First-principles data

[r²SCAN+rVV10] a shorted capacitor of polar (Pca21) Hf0.5Zr0.5O2 (001) between Si-ended CoSi2(001) electrodes, 8 cation planes thick, ordered alloy, fluorite-type CoSi2 strained to fit the film, abrupt single-domain model, polarization counted from cubic fluorite, with 1/2 O removed and 1/2 N added for each outermost cation at its top interface, polarized toward the top interface, at the interface that the polarization points away from (remark: not checked against measurements; the electrode is strained by up to 5.1%): areal density of Hf(film)–Si(electrode) contacts = 11.4 per nm², smallest interatomic separation between film-side Hf and electrode-side Si = 3.24 Å, average Hf–Si contact length (Hf in the film, Si in the electrode) = 3.34 Å